Computed values

formula; space group; case; theory; remark; result
Pt2CuB; Pnma; (102) surface; r2SCAN meta-GGA; -; "adsorption energy of H2O calculated with the r²SCAN functional -0.80 eV; adsorption energy of NH3 calculated with the r²SCAN functional -1.27 eV; ΔE_ad(H2O) − ΔE_ad(NH3) from DFT with r²SCAN 0.47 eV"
NaSc2Ti4Nb4N11; P-3m1; (0001) surface, slab: large; r2SCAN meta-GGA; -; adsorption energy of H2O calculated with the r²SCAN functional -1.11 eV
LaNi8P2(3 1 0); #12; -; r2SCAN meta-GGA; -; "adsorption energy of H2O calculated with the r²SCAN functional -0.88 eV; adsorption energy of NH3 calculated with the r²SCAN functional -0.95 eV; ΔE_ad(H2O) − ΔE_ad(NH3) from DFT with r²SCAN 0.070 eV"
Mo2ReSi6(1 1 0); #139; slab: large; r2SCAN meta-GGA; -; "adsorption energy of H2O calculated with the r²SCAN functional -0.65 eV; adsorption energy of NH3 calculated with the r²SCAN functional -1.09 eV; ΔE_ad(H2O) − ΔE_ad(NH3) from DFT with r²SCAN 0.45 eV"
PbCu4Au3O12(0 1 1); #65; -; r2SCAN meta-GGA; -; "adsorption energy of H2O calculated with the r²SCAN functional -0.54 eV; adsorption energy of NH3 calculated with the r²SCAN functional -1.46 eV; ΔE_ad(H2O) − ΔE_ad(NH3) from DFT with r²SCAN 0.92 eV"
Ni8Zn3Si13(1 1 1); #216; slab: large; r2SCAN meta-GGA; -; "adsorption energy of H2O calculated with the r²SCAN functional -0.64 eV; adsorption energy of NH3 calculated with the r²SCAN functional -0.98 eV; ΔE_ad(H2O) − ΔE_ad(NH3) from DFT with r²SCAN 0.34 eV"
Ni2RhO4(1 0 1); #74; slab: large; r2SCAN meta-GGA; -; "adsorption energy of H2O calculated with the r²SCAN functional -1.31 eV; adsorption energy of NH3 calculated with the r²SCAN functional -1.55 eV; ΔE_ad(H2O) − ΔE_ad(NH3) from DFT with r²SCAN 0.24 eV"
Co16Si7BP8; #1; slab: large; r2SCAN meta-GGA; −1.35 eV on another face; adsorption energy of H2O calculated with the r²SCAN functional -0.88 eV